Simulation summary

Within hybrid DFT (HSE06), the (C_P–Cd_In) defect complex in cubic indium monophosphide [F-43m] (charge -1, spin 1/2, about C3v symmetry, nucleus: P with 3 In at 2.53 to 2.55 Å and 1 Cd at 2.56 Å, 4.3 Å from the atom with the most spin, mean of 3 alike) (remark: the isotropic part lacks core polarization) is found to have an A_iso(³¹P) of 10.6 MHz and a ³¹P anisotropic hyperfine coupling constant b (A∥ = a + 2b) of 8.83 MHz.

Within r2SCAN on HSE06 geometries, the (P_Si–H_i) defect complex in HfSiO4 (hafnium(IV) silicate) [I41/amd] (charge -1, spin 1/2, about C1 symmetry, nucleus: P with 1 H at 1.40 Å and 4 O at 1.69 to 1.78 Å, part of the defect and with the most spin) (remark: this charge is never the stable one; the isotropic part lacks core polarization) is found to have an A_iso(³¹P) of 2311 MHz and a ³¹P anisotropic hyperfine coupling constant b (A∥ = a + 2b) of 136 MHz.

Within PBEsol on HSE06 geometries, the (Mn_Ga–P_N) defect complex in wurtzite gallium mononitride (charge +2, spin 1, about C3v symmetry, nucleus: P with 1 Mn at 2.16 Å and 3 Ga at 2.27 Å, part of the defect, 2.16 Å from the atom with the most spin) (remark: the isotropic part lacks core polarization; in a test radical the isotropic part was over 25% off the all-electron value) is found to have an A_iso(³¹P) of -27.4 MHz and a ³¹P anisotropic hyperfine coupling constant b (A∥ = a + 2b) of -14.1 MHz.

The (Te_P–Va_Ga) defect complex in cubic gallium monophosphide (charge -1, spin 1/2, about Cs symmetry, nucleus: P with 4 Ga at 2.36 to 2.38 Å, 3.79 Å from the atom with the most spin, mean of 2 alike) was studied in DD-PBE0 on HSE06 geometries (remark: the isotropic part lacks core polarization), where its A_iso(³¹P) equals 36.2 MHz and its ³¹P anisotropic hyperfine coupling constant b (A∥ = a + 2b) equals 18.7 MHz.